gas-phase dissociative ionization e⁻ + ZnEt(iPr) → ZnEt⁺ + iPr + 2 e⁻
functional: CCSD(T)//ωB97X-D3(BJ)
remark: not checked against measurements
reaction threshold energy from thermochemistry at 0 K: 9.72 eV

gas-phase dissociative ionization e⁻ + Ge(hmds)(OH) → Ge(hmds) + OH⁺ + 2 e⁻, hmds: bis(trimethylsilyl)amido
functional: ωB97M-V//ωB97X-D3(BJ)
remark: not checked against measurements
reaction threshold energy from thermochemistry at 0 K: 17.35 eV

gas-phase dissociative electron attachment e⁻ + NbPhCl4 → NbCl4⁻ + Ph
functional: ωB97M-V//ωB97X-D3(BJ)
remark: not checked against measurements
reaction threshold energy from thermochemistry at 0 K: -0.70 eV

gas-phase ion-pair formation e⁻ + CrO2(OEt)2 → CrO(OEt)2⁺ + O⁻ + e⁻
functional: PBE0-D3(BJ)//ωB97X-D3(BJ)
remark: not checked against measurements; the double hybrid and the other functionals disagree
reaction threshold energy from thermochemistry at 0 K: 10.99 eV